Computed values

1. bulk CdTe (F-43m) in which 1.56% of the tellurium sites are occupied by iodine (impurity density 2.3×10²⁰ cm⁻³), periodic array of neutral dopants, at the undoped r2SCAN+rVV10 lattice, no spin-orbit coupling: LAK on r2SCAN geometries (remark: not checked against measurements) Fermi level above the conduction band edge (undoped host with as many electrons in rigid bands) 0.747 eV, density of states at the Fermi level (undoped host with as many electrons in rigid bands) 7.1e+20 per eV per cm³
2. bulk CdTe (F-43m) in which 3.12% of the tellurium sites are occupied by chlorine (impurity density 4.5×10²⁰ cm⁻³), periodic array of neutral dopants, at the undoped r2SCAN+rVV10 lattice, no spin-orbit coupling: HSE06 on r2SCAN geometries (remark: not checked against measurements; the sampled k-points may miss some valleys) Fermi level above the conduction band edge (undoped host with as many electrons in jellium) 1.051 eV
3. bulk GaSb (F-43m) in which 1.56% of the gallium sites are occupied by silicon (impurity density 2.7×10²⁰ cm⁻³), periodic array of neutral dopants, at the undoped r2SCAN+rVV10 lattice, no spin-orbit coupling: TASK on r2SCAN geometries (remark: not checked against measurements; the sampled k-points may miss some valleys) Fermi level above the conduction band edge 0.468 eV
4. crystalline AlAs (F-43m) containing 6.25 Se_As impurities per hundred As sites (1.4×10²¹ cm⁻³), periodic array of neutral dopants, at the undoped r2SCAN lattice, no spin-orbit coupling: LAK on r2SCAN geometries (remark: not checked against measurements) Fermi level above the conduction band edge (undoped host with as many electrons in rigid bands) 0.445 eV, density of states at the Fermi level (undoped host with as many electrons in rigid bands) 5.6e+21 per eV per cm³
5. crystalline BAs (F-43m) containing 6.25 S_As impurities per hundred As sites (2.3×10²¹ cm⁻³), periodic array of neutral dopants, at the undoped r2SCAN lattice, no spin-orbit coupling: LAK on r2SCAN geometries (remark: not checked against measurements; the Fermi level is uncertain) Fermi level above the conduction band edge 0.408 eV
6. wz-CdSe (P6_3mc) with 1.39% I substitution on the Se sublattice, 2.4×10²⁰ cm⁻³, periodic array of neutral dopants, at the undoped r2SCAN+rVV10 lattice, no spin-orbit coupling: TASK on r2SCAN geometries (remark: not checked against measurements) Fermi level above the conduction band edge (undoped host with as many electrons in jellium) 0.687 eV
7. wz-CdSe (P6_3mc) with Cl substituting on 6.25% of the Se sites, 1.1×10²¹ cm⁻³, periodic array of neutral dopants, at the undoped r2SCAN+rVV10 lattice, no spin-orbit coupling: r²SCAN (remark: not checked against measurements) Fermi level above the conduction band edge (undoped host with as many electrons in rigid bands) 1.498 eV, density of states at the Fermi level (undoped host with as many electrons in rigid bands) 2.2e+21 per eV per cm³
8. AlP (F-43m) with Te on 1.56% of the P sites (3.8×10²⁰ cm⁻³), periodic array of neutral dopants, at the undoped r2SCAN lattice, no spin-orbit coupling: TASK on r2SCAN geometries (remark: not checked against measurements) Fermi level above the conduction band edge (undoped host with as many electrons in rigid bands) 0.245 eV, density of states at the Fermi level (undoped host with as many electrons in rigid bands) 2.5e+21 per eV per cm³